Simulation summary

Formula, Space group, Method, Average DOS within approximately ±0.2 eV of the Fermi level [states/eV per atom]
Ga4AsSb3, P3m1, LAK, 0.018